DFT results

ScZrCoNi2ZnSb3 [P3m1, No. 156] was studied in r²SCAN+rVV10, where its magnetic moment equals 0.0 μB/atom.
Within DFT (r2SCAN), KHf2S4 (potassium hafnium sulfide) [P2_1/m, No. 11] is found to have a magnetic moment of 0.0 μB/atom.
Within revTPSS, Sr4Sb2O [I-42d, No. 122] is found to have a magnetic moment of 0.0 μB/atom.
Mn5Pt6Sb5 (manganese platinum antimonide) [I-4, No. 82] was studied in DFT (r2SCAN), where its magnetic moment equals 1.4 μB/atom.
Sc4Ta2C4O [P-3m1] was studied in DFT (r2SCAN), where its magnetic moment equals 0.0 μB/atom.
HfSnN2 (hafnium tin nitride) [P2_1/m, No. 11] was studied in DFT (r2SCAN), where its magnetic moment equals 0.0 μB/atom.
Within r²SCAN+rVV10, AsN [P6_3mc, No. 186] is found to have a magnetic moment of 0.0 μB/atom.
Sn2GeS3 [Pmn2_1, No. 31] was studied in r²SCAN+rVV10, where its magnetic moment equals 0.0 μB/atom.
Within HSE06+D3, AgHgTeI [Pmma, No. 51] is found to have a magnetic moment of 0.0 μB/atom.
intermetallic Mg2TaIr2 [I4/mmm, No. 139] was studied in DFT (r2SCAN), where its magnetic moment equals 0.0 μB/atom.
CuNi3O5 (copper nickel oxide) [Cm, No. 8] was studied in DFT (r2SCAN) (remark: the magnetic order is undecided), where its magnetic moment equals 0.0 μB/atom.
TiNb2MoO10 (titanium niobium molybdenum oxide) [P2_1/m, No. 11] was studied in rev-vdW-DF2, where its magnetic moment equals 0.0 μB/atom.
GdCu6AlSb6F42 [P-1, No. 2] was studied in DFT (r2SCAN) (remark: the magnetic order is undecided), where its magnetic moment equals 0.0 μB/atom.
Within r²SCAN+rVV10, Pb2Se3 [R-3m] is found to have a magnetic moment of 0.0 μB/atom.
Within DFT (r2SCAN), LuCuThS4 (lutetium copper thorium sulfide) [P4_122, No. 91] is found to have a magnetic moment of 0.0 μB/atom.
Within DFT (r2SCAN), CrSi (chromium silicide) [P4/nmm, No. 129] is found to have a magnetic moment of 0.0 μB/atom.